GeSb₂S₄ in I4̄m2 was studied in r²SCAN, where its density equals 4.588 g/cm³, its mean distance to the nearest neighbour equals 2.699 Å, its lattice constant a equals 5.455 Å, its lattice constant c equals 10.81 Å and its mean distance from the S site to its first shell of neighbours equals 2.719 Å.
2H-copper(I) aluminate in P6₃/mmc was studied in PBEsol, where its formation energy equals -2.2 eV/atom.
Within SevenNet-0 (machine-learned potential), BaTiTe₂H₂ in Pmm2 (+2.25% biaxial strain in the (100) plane) is found to have a volume of 21 Å³/atom.
ordered Ga₀.₅Al₀.₅N in P3m1 (+1% biaxial strain in the (0001) plane) was studied in PBE, where its strain normal to the (0001) plane equals -0.482 %.
Within LDA, ordered Zn₀.₂₅Cd₀.₇₅O in Pm3̄m (remark: doubtful: it includes the strain energy of another functional's geometry) is found to have a formation energy of -1.2 eV/atom.
2H-aluminium nitride (at 3 GPa) was studied in GW (G0W0 from PBEsol), where its computed smallest direct gap equals 5.739 eV. In experiments on AlN (2H, P63mc) at ambient pressure, the band gap is 6.2 eV (direct).
Within MS2, intermetallic CoIn₃ in P4₂/mnm (remark: doubtful: it includes the strain energy of another functional's geometry) is found to have a formation energy of -0.1 eV/atom.
Within PET-OMat-S (machine-learned potential), InAl₂Sb₂As in P3m1 is found to have a shear modulus (Hill average) of 26.00 GPa, a Young's modulus (Hill average) of 66.07 GPa, an elastic constant C11 of 83.69 GPa, an elastic constant C12 of 30.87 GPa, an elastic constant C13 of 26.10 GPa and an elastic constant C33 of 99.05 GPa.
iron cobalt boride (FeCoB₂) in I4̄m2 was studied in LDA, where its density of states within about 0.2 eV of the Fermi level equals 0.594 states/eV per atom, its spin polarisation near the Fermi level equals -39.74 % and its largest spin moment on one atom equals 1.315 μB.
Within r²SCAN, intermetallic TiZn in P6̄m2 is found to have a density of states within about 0.2 eV of the Fermi level of 0.611 states/eV per atom and a mean Fermi velocity of 3.767 10⁵ m/s.
ordered Ge₀.₃₇₅Si₀.₆₂₅ in Amm2 was studied in HSEsol, where its computed band gap equals 0.8 eV.
MnCoSe in F-43m was studied in PBE, where its formation energy equals 0.0 eV/atom.